Simulation summary

dissociation of adsorbed TiNBr2 into adsorbed TiBr2 and adsorbed N on the N/Ti-terminated (100) surface of TiN / rev-vdW-DF2 / Ti–N distance in the transition state, breaking bond: 3.16 Å / absolute value of the transition-state imaginary frequency, frozen slab: 34 cm^-1 / Q_ads^TS (Bader, net): -0.73 e / change in forward activation energy on including zero-point energy: -0.03 eV
reaction Ti(N(CH3)2)2(Cp)* → Ti(N(CH3)2)(Cp)* + N(CH3)2* on Al-terminated Al3Ti(110) / rev-vdW-DF2 / Ti–N distance in the transition state, breaking bond: 3.85 Å / absolute value of the transition-state imaginary frequency, frozen slab: 85 cm^-1 / Q_ads^TS (Bader, net): -0.93 e / change in forward activation energy on including zero-point energy: -0.06 eV
the reaction Ti(N(CH3)2)2(Cp)* → Ti(N(CH3)2)(Cp)* + N(CH3)2* on Al-terminated γ-TiAl(110) / rev-vdW-DF2 (remark: the program warned about an electronic state) / Ti–N distance in the transition state, breaking bond: 3.83 Å / absolute value of the transition-state imaginary frequency, frozen slab: 76 cm^-1 / Q_ads^TS (Bader, net): -0.97 e / change in forward activation energy on including zero-point energy: -0.06 eV
reaction Ti(N(CH3)2)4* → Ti(N(CH3)2)3* + N(CH3)2* on Si-terminated C54-TiSi2(111) / rev-vdW-DF2 / Ti–N distance in the transition state, breaking bond: 3.21 Å / absolute value of the transition-state imaginary frequency, frozen slab: 122 cm^-1 / Q_ads^TS (Bader, net): -0.64 e / change in forward activation energy on including zero-point energy: -0.03 eV